Relaxed structures from a DFT study of the reaction HCOOH* → COOH* + H* on Ir(111) precovered with 2.9 CH2CHCH2 per nm²

They can include metastable forms and reference structures, such as a clean host or a free molecule. Learned potentials proposed many of the starting structures, and made any amorphous part.

A slab (C9H15Ir96), relaxed in rev-vdW-DF2 with the first 64 atoms held:
120
Lattice="10.9144 0 0 -5.4572 9.4522 0 0 0 27.5" pbc="T T F"
Ir 1.364 0.788 6
Ir 4.093 0.788 6
Ir 6.822 0.788 6
Ir 9.55 0.788 6
Ir 0 3.151 6
Ir 2.729 3.151 6
Ir 5.457 3.151 6
Ir 8.186 3.151 6
Ir -1.364 5.514 6
Ir 1.364 5.514 6
Ir 4.093 5.514 6
Ir 6.822 5.514 6
Ir -2.729 7.877 6
Ir 0 7.877 6
Ir 2.729 7.877 6
Ir 5.457 7.877 6
Ir 0 0 8.228
Ir 2.729 0 8.228
Ir 5.457 0 8.228
Ir 8.186 0 8.228
Ir -1.364 2.363 8.228
Ir 1.364 2.363 8.228
Ir 4.093 2.363 8.228
Ir 6.822 2.363 8.228
Ir -2.729 4.726 8.228
Ir 0 4.726 8.228
Ir 2.729 4.726 8.228
Ir 5.457 4.726 8.228
Ir -4.093 7.089 8.228
Ir -1.364 7.089 8.228
Ir 1.364 7.089 8.228
Ir 4.093 7.089 8.228
Ir 0 1.575 10.456
Ir 2.729 1.575 10.456
Ir 5.457 1.575 10.456
Ir 8.186 1.575 10.456
Ir -1.364 3.938 10.456
Ir 1.364 3.938 10.456
Ir 4.093 3.938 10.456
Ir 6.822 3.938 10.456
Ir -2.729 6.301 10.456
Ir 0 6.301 10.456
Ir 2.729 6.301 10.456
Ir 5.457 6.301 10.456
Ir -4.093 8.665 10.456
Ir -1.364 8.665 10.456
Ir 1.364 8.665 10.456
Ir 4.093 8.665 10.456
Ir 1.364 0.788 12.684
Ir 4.093 0.788 12.684
Ir 6.822 0.788 12.684
Ir 9.55 0.788 12.684
Ir 0 3.151 12.684
Ir 2.729 3.151 12.684
Ir 5.457 3.151 12.684
Ir 8.186 3.151 12.684
Ir -1.364 5.514 12.684
Ir 1.364 5.514 12.684
Ir 4.093 5.514 12.684
Ir 6.822 5.514 12.684
Ir -2.729 7.877 12.684
Ir 0 7.877 12.684
Ir 2.729 7.877 12.684
Ir 5.457 7.877 12.684
Ir -0.001 0.002 14.933
Ir 2.738 0.003 14.893
Ir -1.345 2.347 14.893
Ir 6.827 2.339 14.908
Ir 1.366 2.356 14.946
Ir 4.099 2.364 14.914
Ir -2.718 4.713 14.897
Ir 0.027 4.719 14.89
Ir 2.74 4.723 14.93
Ir 5.446 4.714 14.893
Ir -1.349 7.094 14.899
Ir 1.377 7.096 14.906
Ir 4.087 7.093 14.937
Ir 6.815 7.078 14.882
Ir 0.005 9.448 14.925
Ir 2.733 9.437 14.909
Ir 2.764 1.518 17.05
Ir 8.205 1.602 17.038
Ir -0.009 6.266 17.032
Ir -1.345 3.942 17.066
Ir 6.846 3.943 17.065
Ir -2.733 6.269 17.067
Ir 2.71 6.323 17.15
Ir 5.489 6.27 17.059
Ir -4.05 8.611 17.054
Ir 0.042 1.578 17.238
Ir 5.497 1.586 17.157
Ir 4.125 3.901 17.155
Ir 1.384 3.959 17.186
Ir -1.381 8.612 17.168
Ir 4.124 8.633 17.159
Ir 1.347 8.668 17.169
C 5.905 1.136 19.198
C 3.496 3.693 19.183
C 2.201 4.425 19.175
C 2.383 5.902 19.206
C -0.759 8.427 19.196
C 0.576 9.099 19.167
C 9.894 0.828 19.295
C 4.288 8.834 19.276
H 8.98 1.42 19.443
C 0.217 1.527 19.39
H 3.387 2.636 19.468
H -0.723 7.373 19.511
H 6.804 1.659 19.55
H 1.507 6.443 19.589
H 5.167 8.283 19.634
H 1.097 0.955 19.7
H 3.296 6.219 19.736
H 3.36 8.475 19.73
H 5.031 1.492 19.768
H 0.17 2.545 19.781
H 1.41 4.031 19.834
H 4.295 4.165 19.783
H 1.347 8.663 19.828
H -1.522 8.962 19.788
